AsKZn [P6_3/mmc], using the RbZnAs cell parameters by r2SCAN meta-GGA => hole mass (harmonic mean over directions) 0.114 m_e